Calculated properties

## C2H14F4N2O2V (P-1)
r²SCAN+U+rVV10 results
net spin moment: 0.04 μB/atom

## K2Cu3PdF12 (C2)
r²SCAN results
net spin moment: 0.00 μB/atom

## Br₂Cs₂I₄U (P1̄)
r²SCAN+U results
net spin moment: 0.22 μB/atom

## Ac₆MnS₁₄Si₂ (P3)
r²SCAN+rVV10 results
net spin moment: 0.22 μB/atom

## NiTe₃Y₄ (Cmmm)
r²SCAN+rVV10 results
net spin moment: 0.00 μB/atom

## Cl₃GdLa (C2/m)
r²SCAN+rVV10 results
net spin moment: 0.00 μB/atom

## CuFe₄Zr₅ (P4/mmm)
r²SCAN results
net spin moment: 0.00 μB/atom

## Ge₃NiPt₄Sr₂ (P4̄m2)
r²SCAN results
net spin moment: 0.00 μB/atom

## Ca₂Co₂Ge₂N (C2/m)
r²SCAN results
net spin moment: 0.00 μB/atom

## Mn2Pt8P (P4/mmm)
r²SCAN results
net spin moment: 0.88 μB/atom

## Zr2VNi9 (P4/mmm)
r²SCAN results
net spin moment: 0.11 μB/atom

## BaLaMn2Se5 (P4/mmm)
r²SCAN+rVV10 results
net spin moment: 0.00 μB/atom

## CoIn₃Si₂Y₃ (P6̄2m)
r²SCAN results
net spin moment: 0.00 μB/atom

## Ga₂MnPd₈ (C2/m)
r²SCAN results
net spin moment: 0.00 μB/atom

## CeLi₃Se₆Th₂ (C2/m)
r²SCAN results
net spin moment: 0.00 μB/atom

## Ba3NpN4 (Pmn21)
r²SCAN results
net spin moment: 0.00 μB/atom